First-principles data

We ran r2SCAN on Na₄EuGe₂S₆ (C2, monoclinic) and found that its nearest neighbours (Ge–S) is 2.22 Å, its nearest neighbours (Na–S) is 2.86 Å and its nearest neighbours (Eu–S) is 2.97 Å. When Gd₂WO₆ (C2/c, monoclinic) is calculated with r2SCAN, the nearest neighbours (W–O) is 1.80 Å and the nearest neighbours (Gd–O) is 2.21 Å. We ran r2SCAN on SrCu₂P₄ (I4/mmm, tetragonal) and found that its nearest neighbours (P–P) is 2.23 Å, its nearest neighbours (Cu–P) is 2.28 Å and its nearest neighbours (Sr–P) is 3.28 Å. We ran r2SCAN on RhCu₂Au (I4/mmm, tetragonal) and found that its nearest neighbours (Cu–Au) is 2.63 Å and its nearest neighbours (Rh–Cu) is 2.63 Å. When CaSn (I4/mmm, tetragonal) is calculated with r2SCAN, the nearest neighbours (Sn–Sn) is 3.10 Å and the nearest neighbours (Ca–Sn) is 3.37 Å. We ran r²SCAN+rVV10 on KNa₂BS₃ (Pmmn, orthorhombic) and found that its nearest neighbours (B–S) is 1.81 Å, its nearest neighbours (Na–S) is 2.75 Å and its nearest neighbours (K–S) is 3.30 Å. When MoCrFe (Imma) is calculated with r2SCAN, the nearest neighbours (Cr–Cr) is 2.34 Å, the nearest neighbours (Fe–Fe) is 2.36 Å and the nearest neighbours (Mo–Fe) is 2.76 Å. When Li2LaNpO2Se2 (P4mm) is calculated with r2SCAN, the nearest neighbours (Np–O) is 2.34 Å, the nearest neighbours (La–O) is 2.38 Å and the nearest neighbours (Li–Se) is 2.53 Å. We ran r²SCAN+U on Sr₂CrVO₆ (Fm-3m, cubic) and found that its nearest neighbours (V–O) is 1.88 Å, its nearest neighbours (Cr–O) is 1.96 Å and its nearest neighbours (Sr–O) is 2.72 Å. When CrMn₂Ru₅ (Cm, monoclinic) is calculated with r2SCAN, the nearest neighbours (Cr–Ru) is 2.59 Å, the nearest neighbours (Ru–Ru) is 2.62 Å and the nearest neighbours (Mn–Ru) is 2.64 Å. When RbRhIO₆ (P312, trigonal) is calculated with r2SCAN, the nearest neighbours (I–O) is 1.91 Å, the nearest neighbours (Rh–O) is 1.99 Å and the nearest neighbours (Rb–O) is 2.88 Å. When C₁₉H₁₃BrOS (P-1, triclinic) is calculated with r²SCAN+rVV10, the nearest neighbours (C–H) is 1.08 Å, the nearest neighbours (C–O) is 1.36 Å, the nearest neighbours (C–C) is 1.37 Å, the nearest neighbours (C–S) is 1.75 Å and the nearest neighbours (C–Br) is 1.90 Å. We ran r2SCAN on Zr₆CuSe₂ (P-62m, hexagonal) and found that its nearest neighbours (Zr–Cu) is 2.62 Å and its nearest neighbours (Zr–Se) is 2.84 Å. We ran r2SCAN on RhSn₄ (I4₁/acd, tetragonal) and found that its nearest neighbours (Rh–Sn) is 2.75 Å. When ScTaNi2Pt4 (Pmm2) is calculated with r2SCAN, the nearest neighbours (Ni–Pt) is 2.67 Å, the nearest neighbours (Ta–Pt) is 2.69 Å and the nearest neighbours (Sc–Pt) is 2.71 Å. When Cs₂PaAt₆ (Fm-3m, cubic) is calculated with r²SCAN+rVV10, the nearest neighbours (Pa–At) is 3.11 Å and the nearest neighbours (Cs–At) is 4.30 Å. We ran r2SCAN on ScNi₅Zn₇ (Imm2, orthorhombic) and found that its nearest neighbours (Ni–Zn) is 2.41 Å, its nearest neighbours (Ni–Ni) is 2.42 Å and its nearest neighbours (Sc–Zn) is 2.69 Å. When Y₆PtS₅ (C2/m, monoclinic) is calculated with r2SCAN, the nearest neighbours (Y–Pt) is 2.77 Å and the nearest neighbours (Y–S) is 2.78 Å. When SrIr₂Sb₂ (P2₁/m, monoclinic) is calculated with r2SCAN, the nearest neighbours (Ir–Sb) is 2.63 Å and the nearest neighbours (Sr–Ir) is 3.18 Å. When Na3Er2TmO6 (C2/m) is calculated with r2SCAN, the nearest neighbours (Tm–O) is 2.24 Å, the nearest neighbours (Er–O) is 2.26 Å and the nearest neighbours (Na–O) is 2.49 Å. When Rb3HClF (P21/m) is calculated with r²SCAN+rVV10, the nearest neighbours (Rb–F) is 2.69 Å, the nearest neighbours (Rb–H) is 3.00 Å and the nearest neighbours (Rb–Cl) is 3.28 Å. When LaPd₂GaSi (P4/nmm, tetragonal) is calculated with r2SCAN, the nearest neighbours (Pd–Si) is 2.42 Å, the nearest neighbours (Pd–Ga) is 2.58 Å and the nearest neighbours (La–Pd) is 3.26 Å. We ran r2SCAN on Sr2Pt3AgGa4 (P-4m2) and found that its nearest neighbours (Pt–Ga) is 2.51 Å, its nearest neighbours (Ag–Ga) is 2.58 Å and its nearest neighbours (Sr–Ga) is 3.37 Å. When Ag₂Au₇Ga₂ (Immm, orthorhombic) is calculated with r2SCAN, the nearest neighbours (Au–Ga) is 2.65 Å and the nearest neighbours (Ag–Au) is 2.85 Å. We ran r2SCAN on ordered Mg₀.₈Zn₀.₂Pt (P4/mmm, tetragonal) and found that its nearest neighbours (Pt–Zn) is 2.64 Å and its nearest neighbours (Mg–Pt) is 2.73 Å. We ran r²SCAN+rVV10 on anti-ReO3-type Na₃N and found that its nearest neighbours (Na–N) is 2.35 Å. We ran r²SCAN+rVV10 on GaI (I4/mmm, tetragonal) and found that its nearest neighbours (Ga–I) is 3.00 Å. When C10H18Cl2O2 (P21) is calculated with r²SCAN+rVV10, the nearest neighbours (H–O) is 0.98 Å, the nearest neighbours (C–H) is 1.09 Å, the nearest neighbours (C–O) is 1.43 Å, the nearest neighbours (C–C) is 1.52 Å and the nearest neighbours (C–Cl) is 1.80 Å. We ran r²SCAN+rVV10 on LaSb₃Te₆ (P2₁/m, monoclinic) and found that its nearest neighbours (Sb–Te) is 2.86 Å and its nearest neighbours (La–Te) is 3.25 Å. When LaCo4Ge6 (I-42m) is calculated with r2SCAN, the nearest neighbours (Co–Ge) is 2.28 Å and the nearest neighbours (La–Co) is 3.07 Å. When Sc5MgAu6 (Immm) is calculated with r2SCAN, the nearest neighbours (Sc–Au) is 2.88 Å and the nearest neighbours (Mg–Au) is 2.95 Å. We ran r²SCAN+rVV10 on CsYbInSe₃ (Cmcm, orthorhombic) and found that its nearest neighbours (In–Se) is 2.56 Å, its nearest neighbours (Yb–Se) is 2.95 Å and its nearest neighbours (Cs–Se) is 3.64 Å.